Calculated properties

| compound | system | functional | remark | result |
|---|---|---|---|---|
| NH2O⁻-mediated Si–Ge bond scission in the SiGe model cluster Si(GeH3)(OH)2-GeH3 in water | associative attack at 1 molar etchant, with 3 more water molecules included explicitly | ωB97M-V/SMD//B3LYP-D4 | this method missed its lab check; ωB97M-V's barriers for Ge and SiGe are far above those from measured etch rates | Gibbs energy of activation at 25 °C taken as the largest increase from the reactants or any preceding minimum 38.1 kJ/mol; log10 k (Eyring, per bond, k in s⁻¹, 25 °C, 1 M etchant) 6.1 |
| the aqueous cleavage of the In-O bond of In(OH)2(H2O)-OIn(OH)2(H2O) (a cluster model of In2O3) by two HF | 3 further explicit waters, etchant at 1 mol/L, its parts already together, an alternative to the lowest path found, a path on which the metal first binds the new group | LC-ωPBE-D3(BJ)/SMD//B3LYP-D4 | this method missed its lab check; the metal has fewer neighbors than in many solids, so may react far more easily than its film; the metal may hold too few waters; ωB97M-V's barriers on metals are below measured ones; forms with a further bridge, which can be much lower, were left out | Gibbs energy of activation at 25 °C taken as the largest increase from the reactants or any preceding minimum 39.1 kJ/mol |
| cleavage of the Si–C bond in Si(OH)2F-CH3, a molecular model of low-k organosilicate glass, by the F⁻ ion in water | associative attack at 1 molar etchant, with 3 more water molecules included explicitly | LC-ωPBE-D3(BJ)/SMD//B3LYP-D4 | this method missed its lab check | Gibbs energy of activation at 25 °C taken as the largest increase from the reactants or any preceding minimum 188.3 kJ/mol; log10 k (Eyring, per bond, k in s⁻¹, 25 °C, 1 M etchant) -20.2 |
| the aqueous oxidation of the Ge-Si bond of Ge(OH)3-SiH3 (a cluster model of SiGe) by HO2⁻ | 3 further explicit waters, etchant at 1 mol/L, multistep oxidation | LC-ωPBE-D3(BJ)/SMD//B3LYP-D4 | this method missed its lab check; ωB97M-V's barriers for Ge and SiGe are far above those from measured etch rates | Gibbs energy of activation at 25 °C taken as the largest increase from the reactants or any preceding minimum 93.7 kJ/mol; log10 k (Eyring, per bond, k in s⁻¹, 25 °C, 1 M etchant) -3.6 |
| splitting of the Si–Si bond of the Si model cluster SiH3-SiH3 on reaction with the HF2⁻ anion under aqueous conditions | 3 extra explicit H2O, [etchant] = 1 M, associative alternative to the lowest pathway found | LC-ωPBE-D3(BJ)/SMD//B3LYP-D4 | this method missed its lab check | Gibbs energy of activation at 25 °C taken as the largest increase from the reactants or any preceding minimum 113.8 kJ/mol |
| the aqueous cleavage of the Si-Br bond of Si(SiH3)3-Br (a cluster model of silicon after a halogen's etch) by HF | no further explicit waters, etchant at 1 mol/L, direct path with no adduct | PBE0-D3(BJ)/SMD//B3LYP-D4 | this method missed its lab check | Gibbs energy of activation at 25 °C taken as the largest increase from the reactants or any preceding minimum 153.2 kJ/mol; log10 k (Eyring, per bond, k in s⁻¹, 25 °C, 1 M etchant) -14.1 |
| aqueous-phase Si–N bond breaking by H2SO4 in silicon nitride modeled by the Si(NHSiH3)2F-NHSiH3 cluster | 3 further explicit waters, etchant at 1 mol/L, its parts already together, a second alternative to the lowest path found, associative path | PBE0-D3(BJ)/SMD//B3LYP-D4 | this method missed its lab check; rough, as a constrained structure stands in for a saddle; ωB97M-V's Si-N barriers are far below those from measured etch rates | Gibbs energy of activation at 25 °C taken as the largest increase from the reactants or any preceding minimum 37.3 kJ/mol |
| aqueous cleavage of the Si-Si bond of Si(AsH2)(SiH3)(OH)-SiH3 (a cluster model of silicon with arsenic) by F⁻ | associative attack at 1 molar etchant, with 3 more water molecules included explicitly | LC-ωPBE-D3(BJ)/SMD//B3LYP-D4 | this method missed its lab check | Gibbs energy of activation at 25 °C taken as the largest increase from the reactants or any preceding minimum 91.6 kJ/mol; log10 k (Eyring, per bond, k in s⁻¹, 25 °C, 1 M etchant) -3.3 |
| HF2⁻-mediated Ge–O bond scission in the GeO2 model cluster GeCl3-OGeH3 in water | associative attack at 1 molar etchant, with 3 more water molecules included explicitly | ωB97M-V/C-PCM//B3LYP-D4 | this method missed its lab check; rough, as its top isn't a saddle | Gibbs energy of activation at 25 °C taken as the largest increase from the reactants or any preceding minimum 50.0 kJ/mol; log10 k (Eyring, per bond, k in s⁻¹, 25 °C, 1 M etchant) 4.0 |
| the aqueous cleavage of the Ge-Ge bond of Ge(GeH3)(OH)2-GeH3 (a cluster model of germanium) by NH2O⁻ | 3 further explicit waters, etchant at 1 mol/L, associative path | PBE0-D3(BJ)/SMD//B3LYP-D4 | this method missed its lab check; ωB97M-V's barriers for Ge and SiGe are far above those from measured etch rates | Gibbs energy of activation at 25 °C taken as the largest increase from the reactants or any preceding minimum 76.7 kJ/mol; log10 k (Eyring, per bond, k in s⁻¹, 25 °C, 1 M etchant) -0.6 |
| H3O⁺-assisted cleavage of the Sc–O bond by HF in water for the Sc(OH)F(H2O)-OSc(OH)2(H2O) cluster model of Sc2O3 | 1 M pre-complexed etchant, +3 explicit H2O, new metal-ligand bond forms first | ωB97M-V/SMD//B3LYP-D4 | this method missed its lab check; the metal has fewer neighbors than in many solids, so may react far more easily than its film; the metal may hold too few waters; ωB97M-V's barriers on metals are below measured ones; forms with a further bridge, which can be much lower, were left out | Gibbs energy of activation at 25 °C taken as the largest increase from the reactants or any preceding minimum 52.7 kJ/mol; log₁₀(k_TST/s⁻¹) per bond (25 °C, [preassociated etchant] = 1 M) 3.6 |
| reaction Ga(OH)2(H2O)-OGa(OH)2(H2O) + HO2⁻ (aq, Ga-O cleavage, anion O-O bond kept, Ga2O3 cluster model) | with 3 more explicit water molecules and 1 mol dm⁻³ etchant, entering group attaches to the metal first, not the most favourable route found | ωB97M-V/SMD//B3LYP-D4 | this method missed its lab check; the metal has fewer neighbors than in many solids, so may react far more easily than its film; the metal may hold too few waters; ωB97M-V's barriers on metals are below measured ones; forms with a further bridge, which can be much lower, were left out | Gibbs energy of activation at 25 °C taken as the largest increase from the reactants or any preceding minimum 47.5 kJ/mol |
| the aqueous cleavage of the Si-N bond of Si(NH2)2F-NHSiH3 (a cluster model of silicon nitride) by water (helped by NH3) | 3 further explicit waters, etchant at 1 mol/L, an alternative to the lowest path found, associative path | ωB97M-V/SMD//B3LYP-D4 | this method missed its lab check; ωB97M-V's Si-N barriers are far below those from measured etch rates | Gibbs energy of activation at 25 °C taken as the largest increase from the reactants or any preceding minimum 62.5 kJ/mol |
| aqueous cleavage of the Si-O bond of Si(OH)3-OAl(OH)3⁻ (a cluster model of a silicate of Al) by F⁻ | associative attack at 1 molar etchant, with 3 more water molecules included explicitly | r2SCAN-D4/SMD//B3LYP-D4 | this method missed its lab check; continuum solvation is poor at so high a charge; the metal has fewer neighbors than in many solids, so may react far more easily than its film; the metal may hold too few waters; forms with a further bridge, which can be much lower, were left out | Gibbs energy of activation at 25 °C taken as the largest increase from the reactants or any preceding minimum 86.1 kJ/mol; log10 k (Eyring, per bond, k in s⁻¹, 25 °C, 1 M etchant) -2.3 |
| hydrolytic cleavage of the silicon–nitrogen bond of the SiCN model compound Si(NH2)3-NHSi(CH3)3 by H3O⁺ in aqueous acid | 3 extra explicit H2O, [etchant] = 1 M, associative alternative to the lowest pathway found | r2SCAN-D4/SMD//B3LYP-D4 | this method missed its lab check; the vibrations don't confirm a saddle; ωB97M-V's Si-N barriers are far below those from measured etch rates | Gibbs energy of activation at 25 °C taken as the largest increase from the reactants or any preceding minimum 22.7 kJ/mol |
| aqueous-phase scission of the silicon–nitrogen bond in Si(OH)3-NHCH3 (a molecular model for SiCN) by the F⁻ ion | associative attack at 1 molar etchant, with 3 more water molecules included explicitly | PBE0-D3(BJ)/SMD//B3LYP-D4 | this method missed its lab check; ωB97M-V's Si-N barriers are far below those from measured etch rates | Gibbs energy of activation at 25 °C taken as the largest increase from the reactants or any preceding minimum 45.2 kJ/mol; log10 k (Eyring, per bond, k in s⁻¹, 25 °C, 1 M etchant) 4.9 |
| attack of OH⁻(aq) that breaks the Sn–O bond of Sn(OH)3-OSi(OH)3 (a cluster representing tin silicate) | with 3 extra water molecules treated explicitly, 1 mol L⁻¹ etchant, via hydrolysis | r2SCAN-D4/SMD//B3LYP-D4 | this method missed its lab check; rough, as its top isn't a saddle; the metal has fewer neighbors than in many solids, so may react far more easily than its film; the metal may hold too few waters; ωB97M-V's barriers on metals are below measured ones; forms with a further bridge, which can be much lower, were left out | Gibbs energy of activation at 25 °C taken as the largest increase from the reactants or any preceding minimum 33.8 kJ/mol; log10 k (Eyring, per bond, k in s⁻¹, 25 °C, 1 M etchant) 6.9 |
| the aqueous cleavage of the Si-N bond of Si(NH2)2(OH)-NHSiH3 (a cluster model of silicon nitride) by H2SO4 | 3 further explicit waters, etchant at 1 mol/L, its parts already together, associative path | PBE0-D3(BJ)/SMD//B3LYP-D4 | this method missed its lab check; probably overstates the barrier, as another protonated group would leave first; ωB97M-V's Si-N barriers are far below those from measured etch rates | Gibbs energy of activation at 25 °C taken as the largest increase from the reactants or any preceding minimum 40.9 kJ/mol; log₁₀(k_TST/s⁻¹) per bond (25 °C, [preassociated etchant] = 1 M) 5.6 |
| the aqueous cleavage of the Si-Si bond of Si(GeH3)(SiH3)(OH)-SiH3 (a cluster model of SiGe) by water | 3 further explicit waters, in pure water, direct path with no adduct | ωB97M-V/SMD//B3LYP-D4 | this method missed its lab check | Gibbs energy of activation at 25 °C taken as the largest increase from the reactants or any preceding minimum 108.0 kJ/mol; log₁₀(k_TST/s⁻¹) per bond (pure H₂O, 25 °C) -6.1 |
| the aqueous cleavage of the Si-N bond of Si(NH2)2F-NHSiH3 (a cluster model of silicon nitride) by HF2⁻ | 4 further explicit waters, etchant at 1 mol/L, an alternative to the lowest path found, associative path | r2SCAN-D4/SMD//B3LYP-D4 | this method missed its lab check; ωB97M-V's Si-N barriers are far below those from measured etch rates | Gibbs energy of activation at 25 °C taken as the largest increase from the reactants or any preceding minimum 47.3 kJ/mol |
| B–O bond scission by HF(aq) in the B(OH)2-OSi(OH)3 cluster model of borosilicate glass | 3 extra explicit H2O, [etchant] = 1 M, associative alternative to the lowest pathway found | PBE0-D3(BJ)/SMD//B3LYP-D4 | this method missed its lab check | Gibbs energy of activation at 25 °C taken as the largest increase from the reactants or any preceding minimum 47.3 kJ/mol |
| aqueous oxidation of the Si-Si bond of Si(SiH3)F2-SiH3 (a cluster model of silicon) by H2O2 with F⁻ | nonconcerted oxidation, 3 additional explicit H₂O, 1 M preformed etchant complex | ωB97M-V/SMD//B3LYP-D4 | this method missed its lab check | ΔG‡(25 °C, largest rise from reactants or any earlier minimum, incl. off-path) 54.5 kJ/mol; log₁₀(k_TST/s⁻¹) per bond (25 °C, [preassociated etchant] = 1 M) 3.2 |
| aqueous-phase Si–N bond breaking by H2SO4 in silicon nitride modeled by the Si(NHSiH3)3-NH2 cluster | 3 more waters included explicitly, 1 mol dm⁻³ etchant with its components already associated, proceeds associatively | r2SCAN-D4/SMD//B3LYP-D4 | this method missed its lab check; ωB97M-V's Si-N barriers are far below those from measured etch rates | Gibbs energy of activation at 25 °C taken as the largest increase from the reactants or any preceding minimum 25.3 kJ/mol; log₁₀(k_TST/s⁻¹) per bond (25 °C, [preassociated etchant] = 1 M) 8.4 |
| the aqueous cleavage of the Si-O bond of Si(OSiH3)2(OH)-OSiH3 (a cluster model of SiO2) by water (helped by H2SO4) | 3 further explicit waters, etchant at 1 mol/L, its parts already together, an alternative to the lowest path found, associative path | r2SCAN-D4/SMD//B3LYP-D4 | this method missed its lab check | Gibbs energy of activation at 25 °C taken as the largest increase from the reactants or any preceding minimum 75.6 kJ/mol |
| aqueous oxidation of the Si-H bond of Si(OSiH3)3-H (a cluster model of silicon's native oxide) by H2O2 with F⁻ | nonconcerted oxidation, 3 additional explicit H₂O, 1 M preformed etchant complex | r2SCAN-D4/SMD//B3LYP-D4 | this method missed its lab check | Gibbs energy of activation at 25 °C taken as the largest increase from the reactants or any preceding minimum 52.1 kJ/mol; log₁₀(k_TST/s⁻¹) per bond (25 °C, [preassociated etchant] = 1 M) 3.7 |
| the aqueous cleavage of the Si-N bond of Si(NH2)3-NH2 (a cluster model of silicon nitride) by F⁻ with NH4⁺ | 3 further explicit waters, etchant at 1 mol/L, its parts already together, an alternative to the lowest path found, associative path | LC-ωPBE-D3(BJ)/SMD//B3LYP-D4 | this method missed its lab check; ωB97M-V's Si-N barriers are far below those from measured etch rates | Gibbs energy of activation at 25 °C taken as the largest increase from the reactants or any preceding minimum 44.2 kJ/mol |
| Si(OSiH3)F2-OSiH3 + OH⁻ + N(CH3)4⁺ reaction (aqueous, Si-O cleavage, SiO2 cluster model) | associative mechanism, not the lowest pathway located, 3 additional explicit waters, preformed etchant complex at 1 mol/L | LC-ωPBE-D3(BJ)/SMD//B3LYP-D4 | this method missed its lab check | Gibbs energy of activation at 25 °C taken as the largest increase from the reactants or any preceding minimum 67.4 kJ/mol |
| aqueous cleavage of the In-O bond of In(OH)2(H2O)-OSn(OH)3 (a cluster model of an oxide of In, Ga, Zn or Sn, such as IGZO or ITO) by water | hydrolysis pathway, in pure water, 3 extra water molecules treated explicitly | ωB97M-V/C-PCM//B3LYP-D4 | this method missed its lab check; the metal has fewer neighbors than in many solids, so may react far more easily than its film; the metal may hold too few waters; ωB97M-V's barriers on metals are below measured ones; forms with a further bridge, which can be much lower, were left out | Gibbs energy of activation at 25 °C taken as the largest increase from the reactants or any preceding minimum 48.4 kJ/mol; log₁₀(k_TST/s⁻¹) per bond (pure H₂O, 25 °C) 4.3 |
| aqueous cleavage of the Si-N bond of Si(OSi(OH)3)(OH)2-NHSiH3 (a cluster model of nitride with silica on it) by acid hydrolysis with H3O⁺ | associative attack at 1 molar etchant, with 3 more water molecules included explicitly | LC-ωPBE-D3(BJ)/SMD//B3LYP-D4 | this method missed its lab check; ωB97M-V's Si-N barriers are far below those from measured etch rates | Gibbs energy of activation at 25 °C taken as the largest increase from the reactants or any preceding minimum 45.9 kJ/mol; log10 k (Eyring, per bond, k in s⁻¹, 25 °C, 1 M etchant) 4.8 |
| aqueous cleavage of the Si-N bond of Si(NH2)2(OH)-NHSiH3 (a cluster model of silicon nitride) by NH2OH (by its O) | 3 extra explicit H2O, [etchant] = 1 M, associative alternative to the lowest pathway found | ωB97M-V/SMD//B3LYP-D4 | this method missed its lab check; ωB97M-V's Si-N barriers are far below those from measured etch rates | Gibbs energy of activation at 25 °C taken as the largest increase from the reactants or any preceding minimum 68.1 kJ/mol |
| OH⁻-induced Si–C bond scission in Si(CH3)3–CH3 (low-k OSG cluster model) in aqueous solution | adduct-free direct pathway, 1 M etchant, 3 added explicit waters | ωB97M-V/C-PCM//B3LYP-D4 | this method missed its lab check; B3LYP-D4 and ωB97M-V disagree, so the saddle may be misplaced | Gibbs energy of activation at 25 °C taken as the largest increase from the reactants or any preceding minimum 172.7 kJ/mol; log10 k (Eyring, per bond, k in s⁻¹, 25 °C, 1 M etchant) -17.5 |
| aqueous cleavage of the Si-O bond of Si(CH3)(OH)2-OSiH3 (a cluster model of a low-k organosilicate) by HO2⁻ (keeping its O-O bond) | associative attack at 1 molar etchant, with 3 more water molecules included explicitly | r2SCAN-D4/SMD//B3LYP-D4 | this method missed its lab check | Gibbs energy of activation at 25 °C taken as the largest increase from the reactants or any preceding minimum 62.3 kJ/mol; log10 k (Eyring, per bond, k in s⁻¹, 25 °C, 1 M etchant) 1.9 |